DFT results

## CF2 adsorbed on bare hexagonal La2O3(0001), coverage 0.83 per nm², intact
r2SCAN+rVV10 results
remark: at best metastable, as a reacted form is lower in r2SCAN+rVV10
d_min(F_ads-La_surf): 2.69 angstrom
d_min(C_ads-La_surf): 2.63 angstrom
d_min(C_ads-O_surf): 1.36 angstrom
maximum change in C–F bond length upon adsorption: 0.160 angstrom